DFT results

[GFN1-xTB (tight binding)] Al4Ga3PAs6 (Cm): mean atomic volume = 22 Å³/atom
[PBE+D3(BJ)] SnCuO2 (P4mm): mean atomic volume = 16 Å³/atom
[vdW-DF-cx] Ni5AgSn2 (Amm2): mean atomic volume = 14 Å³/atom
[WC] Fe2Cu2InAl intermetallic (P-6m2), pressure: 5 GPa: magnetization M = 0.7 μB/atom
[DFT-LDA] WNbS3Te (P3m1), at the lattice parameters of NbVS3Te: calculated E_gap = 0.0 eV
[LAK] ordered Ba0.5Sr0.5O (R-3m), +0.75% shear deformation between [0001] and [11-20]: calculated minimum direct band gap = 2.913 eV
[revPBE] GaAlB2N4 (P3m1): hole effective mass mh* harmonically averaged over directions = 1.115 mₑ
[DFT (PBEsol)] PbAl2ZrO6 (lead aluminum zirconium oxide) (P4/mmm), at the lattice parameters of BaAl2ZrO6: nearest-neighbor distance averaged over all atoms = 2.002 Å, ⟨d⟩ from the Pb site to its 12 NNs = 2.776 Å